We ran RPBE on rescaled rev-vdW-DF2 geometries on one hafnium atom incorporated on the tantalum sublattice of TaSi2 at 3.3 Å below the silicon-terminated (10-12) face (remark: the same calculation in rev-vdW-DF2 missed its lab check on pure metals) and found that its energy to replace one tantalum atom with hafnium using the elemental solids as reservoirs is 0.00 eV and its solute segregation energy (zero at the corresponding site 4.2 Å deep, negative where this site is more stable) is -0.07 eV.
When Ir(100) with one Ir atom 1.8 Å below the surface replaced by O (O shifts off the site during geometry optimization) is calculated with r2SCAN+rVV10 on rescaled rev-vdW-DF2 geometries (remark: the same calculation in rev-vdW-DF2 missed its lab check on pure metals; the real surface reconstructs, unlike this one; metastable, as the impurity lies over 1 eV lower away from the site), the O-for-Ir substitutional energy with μ(O) = E(H2O, gas) − E(H2, gas) and μ(Ir) = E(solid Ir) per atom is 4.19 eV and the solute segregation energy (zero at the corresponding site 3.8 Å deep, negative where this site is more stable) is -0.22 eV.
When Mo(100) with one Mo atom 3.0 Å below the surface replaced by F (F shifts off the site during geometry optimization) is calculated with rev-vdW-DF2 (remark: this method missed its lab check on pure metals), the F_Mo defect formation energy with chemical potentials fixed by gas-phase HF minus ½ H2 for F and the elemental solid for Mo is 3.40 eV and the solute segregation energy (zero at the corresponding site 4.6 Å deep, negative where this site is more stable) is -0.62 eV.
When the Ni_Ru defect 0.2 Å beneath the CsCl-type RuSi(110) surface with mixed Ru/Si termination is calculated with BEEF-vdW on rescaled rev-vdW-DF2 geometries (remark: the same calculation in rev-vdW-DF2 missed its lab check on pure metals), the ΔE_subst with ferromagnetic Ni(s) as source and Ru(s) as sink is 0.37 eV and the solute segregation energy (zero at the corresponding site 4.2 Å deep, negative where this site is more stable) is -0.71 eV.
When Si-terminated MnP-type RhSi(011) with Hf substituted for one Rh atom 0.5 Å below the surface (cell edges b₀ < a₀ < c₀) is calculated with BEEF-vdW on rescaled rev-vdW-DF2 geometries (remark: the same calculation in rev-vdW-DF2 missed its lab check on pure metals), the energy to replace one rhodium atom with hafnium using the elemental solids as reservoirs is 1.27 eV and the solute segregation energy (zero at the corresponding site 3.3 Å deep, negative where this site is more stable) is 0.13 eV.
We ran BEEF-vdW on rescaled rev-vdW-DF2 geometries on one O atom replacing one Al atom 4.0 Å under the Al-terminated (110) face of Al3Ta (O shifts off the site during geometry optimization) (remark: the same calculation in rev-vdW-DF2 missed its lab check on pure metals) and found that its O-for-Al substitutional energy with μ(O) = E(H2O, gas) − E(H2, gas) and μ(Al) = E(solid Al) per atom is 2.25 eV.
When substitutional Ru on one Si site 0.6 Å below the Si-terminated C54-TiSi2(111) surface (shortest axis a, longest axis c, ruthenium relaxes out of the lattice site) is calculated with RPBE on rescaled rev-vdW-DF2 geometries (remark: the same calculation in rev-vdW-DF2 missed its lab check on pure metals; the clean surface is partly reconstructed; metastable, as a structure with a displaced host atom lies lower), the energy to replace one silicon atom with ruthenium using the elemental solids as reservoirs is 0.90 eV and the solute segregation energy (zero at the corresponding site 4.4 Å deep, negative where this site is more stable) is -0.05 eV.
We ran rev-vdW-DF2 on As in place of one Ru atom 0.8 Å below the stepped Ru(10-15) surface (remark: this method missed its lab check on pure metals) and found that its E_subst for As replacing Ru, with μ(As) = E(AsH3, gas) − (3/2)E(H2, gas) and μ(Ru) = E(solid Ru) per atom is -1.93 eV and its solute segregation energy (zero at the corresponding site 3.9 Å deep, negative where this site is more stable) is -1.93 eV.
We ran BEEF-vdW on rescaled rev-vdW-DF2 geometries on a substitutional Ge atom in the top layer of Rh(110) (remark: the same calculation in rev-vdW-DF2 missed its lab check on pure metals) and found that its energy to replace one rhodium atom with germanium using the elemental solids as reservoirs is -1.97 eV and its solute segregation energy (zero at the corresponding site 5.2 Å deep, negative where this site is more stable) is -1.15 eV.
We ran r2SCAN+rVV10 on rescaled rev-vdW-DF2 geometries on Si-terminated tetragonal WSi2(112) with one W atom 3.1 Å below the surface replaced by Pt (remark: the same calculation in rev-vdW-DF2 missed its lab check on pure metals) and found that its energy to replace one tungsten atom with platinum using the elemental solids as reservoirs is 0.66 eV and its solute segregation energy (zero at the corresponding site 5.1 Å deep, negative where this site is more stable) is -0.50 eV.
We ran r2SCAN+rVV10 on rescaled rev-vdW-DF2 geometries on Ti in place of one Al atom 4.2 Å below the Al/Ni-terminated NiAl(110) surface (remark: the same calculation in rev-vdW-DF2 missed its lab check on pure metals) and found that its energy to replace one aluminum atom with titanium using the elemental solids as reservoirs is 0.49 eV.
When a single Mo-for-Ni substitution (site depth 3.8 Å) in Ni-terminated δ-Ni2Si(100) (cell edges b₀ < a₀ < c₀) is calculated with RPBE on rescaled rev-vdW-DF2 geometries (remark: the same calculation in rev-vdW-DF2 missed its lab check on pure metals; the clean slab may be magnetic), the reaction energy for substituting Mo for Ni, consuming solid Mo and forming ferromagnetic solid Ni is 1.30 eV.
When substitutional S at a top-layer Si site of the Si-terminated tetragonal MoSi2(112) surface (S shifts off the site during geometry optimization) is calculated with r2SCAN+rVV10 on rescaled rev-vdW-DF2 geometries (remark: the same calculation in rev-vdW-DF2 missed its lab check on pure metals), the S-for-Si substitutional energy with μ(S) = E(H2S, gas) − E(H2, gas) and μ(Si) = E(solid Si) per atom is -0.69 eV and the solute segregation energy (zero at the corresponding site 4.4 Å deep, negative where this site is more stable) is -1.76 eV.
We ran RPBE on rescaled rev-vdW-DF2 geometries on Ni/Si-terminated NiSi(010) with one Si atom in the outermost plane replaced by C (cell edges b₀ < a₀ < c₀) (remark: the same calculation in rev-vdW-DF2 missed its lab check on pure metals) and found that its substitutional defect formation energy (μ_C from gaseous CH4 minus 2 H2, μ_Si from bulk solid Si) is 3.71 eV and its solute segregation energy (zero at the corresponding site 5.0 Å deep, negative where this site is more stable) is -0.81 eV.
When one P atom replacing one Si atom 1.5 Å under the Si-terminated (111) face of CoSi2 is calculated with RPBE on rescaled rev-vdW-DF2 geometries (remark: the same calculation in rev-vdW-DF2 missed its lab check on pure metals; the thin clean slab is slightly more stable with its upper planes slid), the E_subst for P replacing Si, with μ(P) = E(PH3, gas) − (3/2)E(H2, gas) and μ(Si) = E(solid Si) per atom is 0.23 eV and the solute segregation energy (zero at the corresponding site 6.1 Å deep, negative where this site is more stable) is -0.03 eV.
We ran rev-vdW-DF2 on Ag in place of one Co atom 3.0 Å below the Co/Si-terminated CoSi(100) surface (remark: this method missed its lab check on pure metals; the clean slab may be magnetic) and found that its reaction energy for substituting Ag for Co, consuming solid Ag and forming ferromagnetic solid Co is 2.56 eV.
We ran rev-vdW-DF2 on W(100) with one W atom 1.5 Å below the surface replaced by Sn (remark: this method missed its lab check on pure metals) and found that its substitutional defect formation energy with chemical potentials from solid α-Sn and solid W is 1.39 eV and its solute segregation energy (zero at the corresponding site 4.6 Å deep, negative where this site is more stable) is -0.75 eV.
We ran BEEF-vdW on rescaled rev-vdW-DF2 geometries on Si in place of one Ta atom in the top plane of the Ta(110) surface (remark: the same calculation in rev-vdW-DF2 missed its lab check on pure metals) and found that its energy to replace one tantalum atom with silicon using the elemental solids as reservoirs is -1.11 eV and its solute segregation energy (zero at the corresponding site 4.6 Å deep, negative where this site is more stable) is -0.63 eV.
When F-substituted RuAl(110) (one Al replaced in the terminating Al/Ru plane) (F shifts off the site during geometry optimization) is calculated with RPBE on rescaled rev-vdW-DF2 geometries (remark: the same calculation in rev-vdW-DF2 missed its lab check on pure metals), the F_Al defect formation energy with chemical potentials fixed by gas-phase HF minus ½ H2 for F and the elemental solid for Al is 2.22 eV and the solute segregation energy (zero at the corresponding site 4.2 Å deep, negative where this site is more stable) is -3.79 eV.
When substitutional W at the Sc site 4.9 Å below the Al/Sc-terminated Al3Sc(111) surface is calculated with rev-vdW-DF2 (remark: this method missed its lab check on pure metals), the energy to replace one scandium atom with tungsten using the elemental solids as reservoirs is 2.05 eV.
When Mo in place of one N atom in the top plane of the TiN(100) surface (Mo shifts off the site during geometry optimization) is calculated with rev-vdW-DF2 (remark: this method missed its lab check on pure metals), the substitution energy (Mo taken from solid Mo, N returned to gaseous NH3 minus 3/2 H2) is 5.12 eV and the solute segregation energy (zero at the corresponding site 4.3 Å deep, negative where this site is more stable) is -4.90 eV.
When one sulfur atom incorporated on the iridium sublattice of IrSi at 0.6 Å below the silicon-terminated (011) face (off-site relaxation of S, indices for a cell with b < a < c) is calculated with BEEF-vdW on rescaled rev-vdW-DF2 geometries (remark: the same calculation in rev-vdW-DF2 missed its lab check on pure metals), the S-for-Ir substitutional energy with μ(S) = E(H2S, gas) − E(H2, gas) and μ(Ir) = E(solid Ir) per atom is 0.46 eV.
When Rh_Ti in a-Ti42C17N41 (mean value over the sites sampled) is calculated with r²SCAN (remark: not checked against measurements; a learned potential made the glass), the substitution energy relative to bulk Rh and bulk Ti is 3.57 eV.
We ran r2SCAN+rVV10 on rescaled rev-vdW-DF2 geometries on Mg substituting for one Al atom at a depth of 4.1 Å in Al/Co-terminated CoAl(110) (remark: the same calculation in rev-vdW-DF2 missed its lab check on pure metals; the slab may have a lower magnetic state) and found that its energy to replace one aluminum atom with magnesium using the elemental solids as reservoirs is 1.64 eV.
When one molybdenum atom incorporated on the silicon sublattice of ScSi at 0.4 Å below the scandium-terminated (010) face (axes c < a < b) is calculated with rev-vdW-DF2 (remark: this method missed its lab check on pure metals; run without spin, though it may be magnetic), the energy to replace one silicon atom with molybdenum using the elemental solids as reservoirs is 2.99 eV and the solute segregation energy (zero at the corresponding site 5.4 Å deep, negative where this site is more stable) is -0.23 eV.
When Ta substituting for one Al atom at a depth of 2.7 Å in Al-terminated γ-TiAl(110) (Miller indices refer to the four-atom cell) is calculated with rev-vdW-DF2 (remark: this method missed its lab check on pure metals), the energy to replace one aluminum atom with tantalum using the elemental solids as reservoirs is 1.14 eV and the solute segregation energy (zero at the corresponding site 5.5 Å deep, negative where this site is more stable) is 0.10 eV.
When a single P impurity on a subsurface Ni site 2.0 Å deep in ferromagnetic Ni(111) is calculated with r2SCAN+rVV10 on rescaled rev-vdW-DF2 geometries (remark: the same calculation in rev-vdW-DF2 missed its lab check on pure metals), the E_sub (P from PH3(g) − 3/2 H2(g), Ni to FM bulk Ni) is -1.05 eV and the solute segregation energy (zero at the corresponding site 4.0 Å deep, negative where this site is more stable) is 0.08 eV.
When W in place of one Al atom 5.4 Å below the Al-terminated Al3Ti(110) surface is calculated with r2SCAN+rVV10 on rescaled rev-vdW-DF2 geometries (remark: the same calculation in rev-vdW-DF2 missed its lab check on pure metals), the energy to replace one aluminum atom with tungsten using the elemental solids as reservoirs is 1.60 eV.
We ran r2SCAN+rVV10 on rescaled rev-vdW-DF2 geometries on one boron atom incorporated on the nickel sublattice of NiSi2 at 3.8 Å below the silicon-terminated (111) face (remark: the same calculation in rev-vdW-DF2 missed its lab check on pure metals) and found that its E_sub (B from BH3(g) − 3/2 H2(g), Ni to FM bulk Ni) is 2.57 eV.
We ran RPBE on rescaled rev-vdW-DF2 geometries on substitutional P at the Rh site 4.3 Å below the Al/Rh-terminated RhAl(110) surface (remark: the same calculation in rev-vdW-DF2 missed its lab check on pure metals) and found that its E_subst for P replacing Rh, with μ(P) = E(PH3, gas) − (3/2)E(H2, gas) and μ(Rh) = E(solid Rh) per atom is 3.57 eV.